- adsorbate-free TiN(100) versus a-Si3N4 with coverages of 4.3 NH2 nm⁻² and 4.3 NH nm⁻², initial uptake of RuO4 after the inhibitor ethanol (100 Pa; a layer with a one-molecule gap in each cell wherever it stays), precursor at 10 Pa: transition-state theory on optB88-vdW//r²SCAN+rVV10 (no better than guessing on published processes) (remark: r2SCAN+rVV10 missed its lab check on sticking probabilities; first steps on ideal surfaces, not a film's selectivity; one patch of a glass that a learned potential made; the slab has a lower form; this approach missed its lab check on selectivity; uptake on Si3N4 is rough; uptake on TiN(100) is rough) log10 of the uptake rate on TiN(100) over that on Si3N4 (150 °C) 7.9, log10 of the uptake rate on TiN(100) over that on Si3N4 (250 °C) 7.3